crystal  space group  system  theory  remark  result
Ga4InN5  R-3m  -  PBE+D3  doubtful  hole conductivity effective mass (directional harmonic mean) 0.620 mₑ
SnZn$_2$SiO$_6$  #146  -  DFT-r2SCAN  -  volume per atom 10.1 A^3/atom
HfZrS$_4$ (hafnium zirconium sulfide)  -  freestanding sheet  DFT-r2SCAN  -  hole conductivity effective mass (directional harmonic mean) 0.275 mₑ
Ti$_2$SiGe  #51  -  DFT-PBEsol  -  electronic density of states near the Fermi level (within about 0.2 eV) 0.562 states/eV per atom
MoFeIr$_2$B$_2$ (molybdenum iron iridium boride)  #31  +1% biaxial strain in the (010) plane  DFT-PBEsol  -  electronic density of states near the Fermi level (within about 0.4 eV) 0.611 states/eV per atom; spin polarization around the Fermi energy -8.33 %; maximum local spin moment 2.216 μB; strain energy per atom 2.388 meV/atom; average in-plane normal stress (+ tensile, − compressive) 3.383 GPa
TaLi$_2$SbO$_6$  #146  -  PET-OMat-S (machine-learned potential)  -  min. optical phonon freq. at Γ (imag. as negative) 153.8 cm⁻¹
Mo-Fe-Cu-Mg compound MoFeCuMg  #99  -  DFT-PBE  -  electronic density of states near the Fermi level (within about 0.2 eV) 0.688 states/eV per atom; Fermi velocity averaged over the Fermi surface 3.220 10⁵ m/s; spin polarization around the Fermi energy -32.83 %; maximum local spin moment 2.470 μB
purple plague (Al$_2$Au)  -  -1.6% uniaxial strain along [001]  DFT-PBE  without LO-TO splitting  ω$_{max}$(Γ) 265 cm⁻¹
Pd-Co compound PdCo$_3$  #187  -  rSCAN  doubtful: it includes the strain energy of another functional's geometry  formation energy per atom 0.06 eV atom⁻¹
Na$_2$PF  #187  at 5 GPa  DFT-PBEsol  -  electronic density of states near the Fermi level (within about 0.2 eV) 0.136 states/eV per atom
LaPrV$_2$O$_6$ (lanthanum praseodymium vanadium oxide)  #123  -  CHGNet 0.3.0 (machine-learned potential)  -  C44 39.91 GPa; Poisson's ratio (Hill) 0.393; longitudinal wave velocity of the polycrystalline aggregate 5.726 km/s; polycrystalline shear wave velocity 2.405 km/s; Debye temperature Θ$_D$ from the average sound velocity 350.5 K
PtPdSi2  Pmc21  -3% biaxial strain in the (001) plane  RPBE  doubtful: the k-mesh, or the interpolation on it, may be too coarse  electronic density of states near the Fermi level (within about 0.2 eV) 0.260 states/eV per atom
Co$_3$Ni$_2$Si$_{10}$ (cobalt nickel silicide)  #12  -  DFT-PBEsol  -  formation energy per atom -0.57 eV atom⁻¹
AlScTe$_2$H$_2$  #25  -  vdW-DF-cx  -  electronic density of states near the Fermi level (within about 0.2 eV) 0.204 states/eV per atom
NiLiF$_3$ (nickel lithium fluoride)  #221  -  DFT-HSE06  doubtful  calculated band gap 0.00 eV
GeSi2  P-3m1  +2.4% uniaxial strain along [1-100]  Tersoff (force field)  without LO-TO splitting  ω$_{max}$(Γ) 514 cm⁻¹